Calculated properties

With r2SCAN, we obtain for an O atom (bonded to 2 Ga and 1 Zn; 3.16 Å from the defect) at interstitial H (charge -1; as H on metal; nearest metals Ga at 1.7 Å, Zn at 1.7 Å, Ga at 3.0 Å, Ga at 3.1 Å and Ga at 3.2 Å) in amorphous Ga-Zn mixed oxide with a molar Ga-to-Zn ratio of 5:1 (remark: such values missed their lab check; a learned potential made the glass; usually not the lowest form at this charge; includes a lasting rearrangement of the glass) a ¹⁷O quadrupole coupling C_Q (eQV_zz/h) of 6.29 MHz and an asymmetry ηQ of the quadrupole coupling tensor of 0.17.

Calculations on an O atom (bonded to 3 Ga at 1.85 to 1.92 Å) in amorphous In-Ga-Zn-O (In:Ga:Zn = 2:3:1) (defect-free quenched configuration #7) with r2SCAN with semicore states (remark: such values missed their lab check; a learned potential made the glass) yield a ¹⁷O quadrupole coupling C_Q (eQV_zz/h) of 6.24 MHz.

Calculations on an O atom (bonded to 3 Ga; 3.81 Å from the defect) at an O vacancy (charge 0; the missing O was bonded to 2 Ga and 1 Zn; nearest metals Zn at 1.5 Å, Ga at 1.9 Å, Ga at 2.4 Å, Ga at 2.9 Å and Zn at 3.2 Å) in amorphous Ga-Zn mixed oxide with a molar Ga-to-Zn ratio of 1:2 with r2SCAN (remark: such values missed their lab check; a learned potential made the glass; includes a lasting rearrangement of the glass) yield a ¹⁷O quadrupole coupling C_Q (eQV_zz/h) of 4.50 MHz and an asymmetry ηQ of the quadrupole coupling tensor of 0.37.

Calculations on an O atom (bonded to 2 In and 1 Ga at 1.82 to 2.14 Å) in amorphous In-Ga-Zn-O (In:Ga:Zn = 4:1:1) (defect-free quenched configuration #5) with r2SCAN with semicore states (remark: such values missed their lab check; a learned potential made the glass; the sign means little, as η is near 1) yield a ¹⁷O quadrupole coupling C_Q (eQV_zz/h) of -4.73 MHz.

With LAK on r2SCAN geometries, we obtain for an O atom (bonded to 4 In at 2.12 to 2.25 Å) in amorphous In-Zn mixed oxide with a molar In-to-Zn ratio of 5:1 (defect-free quenched configuration #6) (remark: such values missed their lab check; a learned potential made the glass; the sign means little, as η is near 1) a ¹⁷O quadrupole coupling C_Q (eQV_zz/h) of -1.30 MHz.

With r2SCAN with semicore states, we obtain for an O atom (bonded to 4 In at 2.07 to 2.32 Å) in amorphous In-Ga-Zn-O (In:Ga:Zn = 3:2:1) (defect-free quenched configuration #3) (remark: such values missed their lab check; a learned potential made the glass) a ¹⁷O quadrupole coupling C_Q (eQV_zz/h) of 2.62 MHz.

With LAK on r2SCAN geometries, we obtain for an O atom (bonded to 4 Zn; 3.27 Å from the defect) at an O vacancy (charge +2; the missing O was bonded to 2 In and 2 Zn; nearest metals Zn at 2.1 Å, Zn at 2.5 Å, In at 2.5 Å, Zn at 2.9 Å and In at 2.9 Å) in amorphous In-Zn oxide (In:Zn = 1:3) (remark: such values missed their lab check; a learned potential made the glass; includes a lasting rearrangement of the glass) a ¹⁷O quadrupole coupling C_Q (eQV_zz/h) of 2.48 MHz.

With LAK on r2SCAN geometries, we obtain for an O atom (bonded to 1 Ga and 2 Zn at 1.81 to 1.93 Å) in amorphous Ga-Zn mixed oxide with a molar Ga-to-Zn ratio of 1:5 (defect-free quenched configuration #5) (remark: such values missed their lab check; a learned potential made the glass) a ¹⁷O quadrupole coupling C_Q (eQV_zz/h) of 3.60 MHz.

With r2SCAN, we obtain for an O atom (bonded to 2 In, 1 Ga and 1 Zn; 3.41 Å from the defect) at two interstitial H from a split H2 (charge 0; as one H on metal and a hydroxyl; the metals nearest to either H are Zn at 1.9 Å, In at 1.9 Å, Ga at 2.4 Å, In at 2.5 Å and Zn at 3.2 Å) in low-density non-crystalline InGaZnO₄ (mass density 4.75 g/cm³) (remark: such values missed their lab check; a learned potential made the glass) a ¹⁷O quadrupole coupling C_Q (eQV_zz/h) of 1.90 MHz and an asymmetry ηQ of the quadrupole coupling tensor of 0.10.

Calculations on an O atom (bonded to 2 In, 1 Ga and 1 Zn at 1.91 to 2.32 Å) in amorphous In-Ga-Zn-O (In:Ga:Zn = 10:1:1) (defect-free quenched configuration #7) with LAK on r2SCAN geometries (remark: such values missed their lab check; a learned potential made the glass) yield a ¹⁷O quadrupole coupling C_Q (eQV_zz/h) of -2.42 MHz.

Calculations on an O atom (bonded to 3 In and 1 Zn; 3.38 Å from the defect) at an O vacancy (charge 0; the missing O was bonded to 2 In and 2 Zn; nearest metals Zn at 1.6 Å, Zn at 1.8 Å, In at 1.8 Å, In at 2.5 Å and Zn at 3.7 Å) in amorphous In-Ga-Zn-O (In:Ga:Zn = 3:1:1) with r2SCAN (remark: such values missed their lab check; a learned potential made the glass) yield a ¹⁷O quadrupole coupling C_Q (eQV_zz/h) of -1.34 MHz and an asymmetry ηQ of the quadrupole coupling tensor of 0.78.

With LAK on r2SCAN geometries, we obtain for an O atom (bonded to 1 In, 1 Ga and 1 Zn; 2.88 Å from the defect) at an O vacancy holding two H (charge 0; as two H on metals; the missing O was bonded to 2 Ga and 1 Zn; nearest metals Ga at 1.8 Å, Ga at 1.9 Å, Zn at 2.5 Å, Ga at 2.6 Å and Zn at 3.2 Å) in amorphous In-Ga-Zn-O (In:Ga:Zn = 1:3:6) (remark: such values missed their lab check; a learned potential made the glass) a ¹⁷O quadrupole coupling C_Q (eQV_zz/h) of 4.39 MHz.

With LAK on r2SCAN geometries, we obtain for an O atom (of a hydroxyl; neighbours Zn at 1.96 Å (which has 4 O), Zn at 2.01 Å (4 O), In at 2.28 Å (6 O); H at 0.981 Å; 0.98 Å from the defect) at interstitial H (charge +1; as a hydroxyl; nearest metals Zn at 2.5 Å, Zn at 2.5 Å, Ga at 2.5 Å, In at 2.7 Å and In at 3.2 Å) in amorphous In-Ga-Zn-O (In:Ga:Zn = 2:1:2) (remark: such values missed their lab check; a learned potential made the glass) a ¹⁷O quadrupole coupling C_Q (eQV_zz/h) of -5.95 MHz and an asymmetry ηQ of the quadrupole coupling tensor of 0.18.

With HSE06 on r2SCAN geometries, we obtain for an O atom (bonded to 4 In; 3.41 Å from the defect) at an O vacancy (charge +2; the missing O was bonded to 4 In; nearest metals In at 2.3 Å, In at 2.5 Å, In at 2.5 Å, In at 2.7 Å and In at 3.7 Å) in In₂O₃ with an amorphous structure (remark: such values missed their lab check; a learned potential made the glass) a ¹⁷O quadrupole coupling C_Q (eQV_zz/h) of 1.96 MHz.

With HSE06 on r2SCAN geometries, we obtain for an O atom (bonded to 3 In and 1 Zn; 2.80 Å from the defect) at an O vacancy holding one H (charge +1; as H on metal; the missing O was bonded to 2 In and 2 Zn; nearest metals Zn at 1.8 Å, Zn at 2.0 Å, In at 2.1 Å, In at 3.0 Å and In at 3.7 Å) in amorphous In-Zn mixed oxide with a molar In-to-Zn ratio of 2:1 (remark: such values missed their lab check; a learned potential made the glass; includes a lasting rearrangement of the glass; the sign means little, as η is near 1) a ¹⁷O quadrupole coupling C_Q (eQV_zz/h) of 2.92 MHz.

Calculations on an O atom (bonded to 3 In and 1 Ga; 3.20 Å from the defect) at an O vacancy (charge 0; the missing O was bonded to 2 In and 1 Ga; nearest metals In at 1.9 Å, In at 2.1 Å, Ga at 2.2 Å, In at 3.6 Å and In at 3.6 Å) in amorphous In-Ga mixed oxide with a molar In-to-Ga ratio of 2:1 with HSE06 on r2SCAN geometries (remark: such values missed their lab check; a learned potential made the glass; it may ionize in a larger cell) yield a ¹⁷O quadrupole coupling C_Q (eQV_zz/h) of 2.05 MHz.

Calculations on an O atom (bonded to 2 In and 2 Zn; 3.49 Å from the defect) at an O vacancy with one H 3.4 Å away (charge -1; as H on metal; the missing O was bonded to 1 Ga and 2 Zn; the metals nearest to the vacant site are Zn at 1.6 Å, Zn at 1.7 Å, Zn at 2.1 Å, Zn at 2.2 Å and Zn at 3.3 Å) in amorphous In-Ga-Zn-O (In:Ga:Zn = 1:1:4) with HSE06 on r2SCAN geometries (remark: such values missed their lab check; a learned potential made the glass; it may ionize in a larger cell; metals trap two of the electrons, and in HSE06 such forms are almost never as stable as charge +1; includes a lasting rearrangement of the glass) yield a ¹⁷O quadrupole coupling C_Q (eQV_zz/h) of -1.99 MHz.

With LAK on r2SCAN geometries, we obtain for an O atom (bonded to 3 Ga; 2.89 Å from the defect) at an O vacancy (charge +2; the missing O was bonded to 3 Ga; nearest metals Ga at 2.1 Å, Ga at 2.1 Å, Ga at 2.2 Å, Ga at 3.1 Å and Ga at 3.1 Å) in Ga₂O₃ with an amorphous structure (remark: such values missed their lab check; a learned potential made the glass) a ¹⁷O quadrupole coupling C_Q (eQV_zz/h) of 5.48 MHz.

With HSE06 on r2SCAN geometries, we obtain for an O atom (bonded to 1 In, 1 Ga and 1 Zn; 2.82 Å from the defect) at an O vacancy (charge +2; the missing O was bonded to 1 In and 2 Ga; nearest metals Ga at 2.6 Å, In at 2.6 Å, Ga at 2.8 Å, Ga at 3.0 Å and Ga at 3.2 Å) in amorphous In-Ga-Zn oxide (In:Ga:Zn = 1:4:1) (remark: such values missed their lab check; a learned potential made the glass) a ¹⁷O quadrupole coupling C_Q (eQV_zz/h) of 6.44 MHz.

With LAK on r2SCAN geometries, we obtain for an O atom (bonded to 2 Ga and 1 Zn; 2.77 Å from the defect) at an O vacancy holding two H (charge 0; as two H on metals; the missing O was bonded to 2 Ga and 1 Zn; nearest metals Ga at 1.8 Å, Zn at 2.0 Å, Zn at 3.0 Å, Zn at 3.1 Å and Ga at 3.2 Å) in amorphous Ga-Zn mixed oxide with a molar Ga-to-Zn ratio of 1:1 (remark: such values missed their lab check; a learned potential made the glass; includes a lasting rearrangement of the glass) a ¹⁷O quadrupole coupling C_Q (eQV_zz/h) of 4.71 MHz.

With r2SCAN, we obtain for an O atom (bonded to 3 Ga; 2.65 Å from the defect) at an O vacancy (charge 0; the missing O was bonded to 1 In and 2 Ga; nearest metals Ga at 1.6 Å, Ga at 2.1 Å, In at 2.2 Å, Ga at 3.0 Å and Ga at 3.3 Å) in amorphous In-Ga mixed oxide with a molar In-to-Ga ratio of 1:5 (remark: such values missed their lab check; a learned potential made the glass) a ¹⁷O quadrupole coupling C_Q (eQV_zz/h) of 5.81 MHz and an asymmetry ηQ of the quadrupole coupling tensor of 0.25.

Calculations on an O atom (bonded to 4 In; 2.67 Å from the defect) at an O vacancy (charge +2; the missing O was bonded to 2 In and 2 Zn; nearest metals Zn at 2.1 Å, Zn at 2.3 Å, In at 2.4 Å, In at 2.4 Å and Zn at 2.8 Å) in amorphous In-Zn mixed oxide with a molar In-to-Zn ratio of 1:2 with LAK on r2SCAN geometries (remark: such values missed their lab check; a learned potential made the glass; includes a lasting rearrangement of the glass) yield a ¹⁷O quadrupole coupling C_Q (eQV_zz/h) of 1.50 MHz.

With r2SCAN, we obtain for an O atom (bonded to 4 Zn; 3.93 Å from the defect) at interstitial H (charge -1; as H on metal; nearest metals In at 1.8 Å, Ga at 2.2 Å, Zn at 2.6 Å, Zn at 2.7 Å and Ga at 2.9 Å) in amorphous In-Ga-Zn-O (In:Ga:Zn = 5:1:6) (remark: such values missed their lab check; a learned potential made the glass; usually not the lowest form at this charge) a ¹⁷O quadrupole coupling C_Q (eQV_zz/h) of 2.62 MHz and an asymmetry ηQ of the quadrupole coupling tensor of 0.25.

With HSE06 on r2SCAN geometries, we obtain for an O atom (bonded to 3 In; 3.27 Å from the defect) at an O vacancy (charge 0; the missing O was bonded to 3 In and 1 Ga; nearest metals Ga at 1.6 Å, In at 2.1 Å, In at 2.6 Å, In at 2.6 Å and Ga at 3.6 Å) in amorphous In-Ga mixed oxide with a molar In-to-Ga ratio of 1:1 (remark: such values missed their lab check; a learned potential made the glass) a ¹⁷O quadrupole coupling C_Q (eQV_zz/h) of 4.55 MHz.

Calculations on an O atom (bonded to 2 In and 2 Zn at 1.90 to 2.19 Å) in amorphous In-Zn mixed oxide with a molar In-to-Zn ratio of 1:1 (defect-free quenched configuration #5) with LAK on r2SCAN geometries (remark: such values missed their lab check; a learned potential made the glass) yield a ¹⁷O quadrupole coupling C_Q (eQV_zz/h) of 1.53 MHz.

Calculations on an O atom (bonded to 3 In and 1 Zn; 3.97 Å from the defect) at interstitial H (charge -1; as a hydroxyl; nearest metals Zn at 2.4 Å, In at 2.7 Å, In at 2.8 Å, In at 2.8 Å and Ga at 3.4 Å) in amorphous In-Ga-Zn oxide (In:Ga:Zn = 4:2:3) with HSE06 on r2SCAN geometries (remark: such values missed their lab check; a learned potential made the glass; it may ionize in a larger cell; metals trap two of the electrons, and in HSE06 such forms are almost never as stable as charge +1; includes a lasting rearrangement of the glass; the sign means little, as η is near 1) yield a ¹⁷O quadrupole coupling C_Q (eQV_zz/h) of -1.92 MHz.

With LAK on r2SCAN geometries, we obtain for an O atom (bonded to 3 Ga at 1.85 to 1.89 Å) in amorphous In-Ga-Zn-O (In:Ga:Zn = 1:3:2) (defect-free quenched configuration #6) (remark: such values missed their lab check; a learned potential made the glass) a ¹⁷O quadrupole coupling C_Q (eQV_zz/h) of 5.62 MHz.

Calculations on an O atom (bonded to 1 Ga and 2 Zn; 3.05 Å from the defect) at an O vacancy (charge 0; the missing O was bonded to 2 Ga and 1 Zn; nearest metals Ga at 1.5 Å, Ga at 1.6 Å, Zn at 3.3 Å, Ga at 3.3 Å and Ga at 3.5 Å) in amorphous Ga-Zn oxide (Ga:Zn = 2:1) with r2SCAN (remark: such values missed their lab check; a learned potential made the glass) yield a ¹⁷O quadrupole coupling C_Q (eQV_zz/h) of 3.94 MHz and an asymmetry ηQ of the quadrupole coupling tensor of 0.75.

With r2SCAN, we obtain for an O atom (bonded to 1 In and 2 Ga; 2.87 Å from the defect) at an O vacancy with one H 2.1 Å away (charge -1; as H on metal; the missing O was bonded to 2 Ga and 1 Zn; the metals nearest to the vacant site are Ga at 1.6 Å, Zn at 1.9 Å, Ga at 1.9 Å, Ga at 2.7 Å and Zn at 3.4 Å) in amorphous In-Ga-Zn-O (In:Ga:Zn = 2:1:1) (remark: such values missed their lab check; a learned potential made the glass; it may ionize in a larger cell; metals trap two of the electrons, and in HSE06 such forms are almost never as stable as charge +1) a ¹⁷O quadrupole coupling C_Q (eQV_zz/h) of 4.85 MHz and an asymmetry ηQ of the quadrupole coupling tensor of 0.66.

With LAK on r2SCAN geometries, we obtain for an O atom (bonded to 2 In and 1 Ga at 1.97 to 2.17 Å) in amorphous In-Ga oxide (In:Ga = 3:1) (defect-free, quenched sample 7) (remark: such values missed their lab check; a learned potential made the glass) a ¹⁷O quadrupole coupling C_Q (eQV_zz/h) of 4.30 MHz.

Calculations on an O atom (bonded to 2 In and 1 Ga; 2.65 Å from the defect) at an O vacancy holding one H (charge -1; as H on metal; the missing O was bonded to 1 In and 3 Ga; nearest metals Ga at 1.4 Å, Ga at 2.0 Å, Ga at 2.3 Å, In at 3.1 Å and Ga at 3.3 Å) in amorphous In-Ga mixed oxide with a molar In-to-Ga ratio of 1:2 with r2SCAN (remark: such values missed their lab check; a learned potential made the glass; metals trap two of the electrons, and in HSE06 such forms are almost never as stable as charge +1) yield a ¹⁷O quadrupole coupling C_Q (eQV_zz/h) of -3.98 MHz and an asymmetry ηQ of the quadrupole coupling tensor of 0.64.

Calculations on an O atom (bonded to 1 Ga and 3 Zn; 3.58 Å from the defect) at interstitial H (charge -1; as H on metal; nearest metals Zn at 1.7 Å, In at 1.9 Å, In at 2.7 Å, In at 3.3 Å and Ga at 3.3 Å) in amorphous In-Ga-Zn-O (In:Ga:Zn = 5:1:3) with HSE06 on r2SCAN geometries (remark: such values missed their lab check; a learned potential made the glass; usually not the lowest form at this charge; the sign means little, as η is near 1) yield a ¹⁷O quadrupole coupling C_Q (eQV_zz/h) of 2.89 MHz.